Calculated properties

optB88-vdW//r²SCAN+rVV10 run on amorphous HfO2 with 6.7 OH per 100 Å² of surface, reaction [C5H7O2]* + HfCp2Cl2 → Cl* + [C5H7O2]Hf(C5H5)2Cl* (HfCp2Cl2 = dichlorobis(cyclopentadienyl)hafnium) at a full inhibitor layer of acetylacetone (enol) (bound by Hacac + OH* → C5H7O2* + H2O; 3.3 per nm²), 1.19 nm² supercell (remark: not checked against measurements; from a constrained structure, not a true saddle; one patch of a glass that a learned potential made) finished: E_TS − E(separated reactants) = 1.25 eV, activation barrier from the adsorbed state = 2.19 eV